1. β-Si3N4(0001) with 6.0 NH2 and 6.0 NH per nm², band of the symmetric N-H stretch of weakly hydrogen-bonded NH2 bonded to Si (one mode per cell) at the reacting site after the step N-H* + SiMe2(NMe2)2 → N-SiMe(NMe2)2* + CH4, 1.5 nm² cell: r2SCAN+rVV10 (remark: not checked against measurements; the product may have lower forms) infrared intensity (per cell, field normal to the surface) 22 km/mol
2. amorphous SiO2 with 4.1 Si-CH3 per nm², band of the antisymmetric C-H stretch of CH3 bonded to Si (11 modes per cell), slab model with a cell area of 1.5 nm²: rev-vdW-DF2 (remark: not checked against measurements; one small patch, and a learned potential made the glass) infrared intensity (per cell, field normal to the surface) 7.2 km/mol